crystal  symmetry  system  method  remark  result  measured
CsRbCl8  Pc  +1.5% biaxial strain in the (100) plane  HSE06@PBE  -  computed smallest direct gap 3.872 eV  -
NiPd2Si6  I4/mmm, no. 139  -  r2SCAN meta-GGA  -  heat of formation -0.21 eV per atom  -
PdLi  P-6m2, no. 187  under biaxial strain of +3% in the (10-10) plane  DFT (PBEsol)  -  D_calc 6.712 g/cm3; mean nearest-neighbour distance 2.647 Å; shortest Pd nearest-neighbour distance 2.647 Å; longest center-to-vertex distance in the Pd coordination polyhedron 2.824 Å; strain along the (10-10) plane normal -1.957 %  -
AlInSe3  R-3c, no. 167  external pressure of 8 GPa  DFT (PBE)  -  atomic volume 21.1 Å³/atom  -
Ni3TeO6  R3, no. 146  under biaxial strain of -1% in the (0001) plane  SevenNet-0 (machine-learned potential)  -  total energy per atom referenced to zero strain 1.704 meV/atom; ⟨σ_∥⟩ (tension positive) -2.554 GPa  -
SnS2  Fd-3m, no. 227  -  HSE06 hybrid DFT  -  computed band gap 1.90 eV  SnS2 (CdI2 type, P-3m1): band gap = 2.21 eV (indirect, optical absorption)
ε-TiH2  I4/mmm, no. 139  under biaxial strain of -0.5% in the (110) plane  revPBE  -  density of states within about 0.2 eV of the Fermi energy 0.497 states/eV per atom; average v_F 2.011 10⁵ m/s; total energy per atom referenced to zero strain -0.196 meV/atom; ⟨σ_∥⟩ (tension positive) -0.158 GPa  -
Cs2Fe2Cl3I3  Cm  -  MACE-MPA-0 (machine-learned potential)  doubtful: it relaxed to a cell whose proportions differ from the given one's by over 8%  atomic volume 38.6 Å³/atom  -
SnMgO2  Pm  at 1.5 GPa  HSE06 hybrid DFT  -  computed smallest direct gap 2.284 eV  -
HfPbLa2O6  R-3, no. 148  -  DFT (PBEsol)  -  Θ_D (elastic) 316.9 K  -
NbMo2  Fmmm  -  PW91  -  density of states within about 0.2 eV of the Fermi energy 0.554 states/eV per atom; average v_F 7.599 10⁵ m/s  -
Ni2GeSi  Pmc21  -  RPBE  doubtful: it includes the strain energy of another functional's geometry  heat of formation -0.31 eV per atom  -
Re2SSeTe2  P3m1  -  vdW-DF  -  density of states within about 0.2 eV of the Fermi energy 0.880 states/eV per atom  -
ordered GaSb0.25As0.75  P3m1, no. 156  -  GFN1-xTB (tight binding)  -  atomic volume 25.3 Å³/atom  -
Ca2ZrTiO6  I4/m  -  r2SCAN meta-GGA  doubtful  m_e* 1.01 m₀  -
CrTiTe2  P-3m1, no. 164  -  r2SCAN meta-GGA  -  density of states within about 0.2 eV of the Fermi energy 0.804 states/eV per atom; average v_F 2.632 10⁵ m/s; spin polarization P close to the Fermi level 41.27 %; largest local spin magnetic moment μ_spin 3.508 μB  -
tetragonal TiPbO3  -  under biaxial strain of +1.6% in the (110) plane  DFT (PBEsol)  doubtful  m_e* 0.84 m₀  -
ordered Ge0.25Si0.75O2  C2, no. 5  -  SevenNet-0 (machine-learned potential)  -  atomic volume 15.4 Å³/atom  -
InAlO3  R3m  -2.25% biaxial strain in the (10-10) plane  DFT (PBEsol)  -  atomic volume 10.8 Å³/atom  -
Co3IrRu3  P3m1, no. 156  -1% uniaxial deformation along [0001]  PET-OMat-S (machine-learned potential)  -  total energy per atom referenced to zero strain 1.532 meV/atom; axial stress under uniaxial loading (tensile positive) -3.842 GPa  -
CdZnO2  P4/mmm  -  rev-vdW-DF2  -  atomic volume 12.3 Å³/atom  -
Al2GeO5  Pnma  -  DFT (PBEsol)  -  m_e* 0.40 m₀  -
ZrPtSi  P4222  -  DFT (PBEsol)  -  density of states within about 0.4 eV of the Fermi energy 0.692 states/eV per atom; energy relative to the F-43m ordering 513.4 meV/atom  -
NiCoCu  I4mm, no. 107  -  EAM (force field)  -  softest optical mode frequency at q = 0 (negative if unstable) 165.8 cm⁻¹  -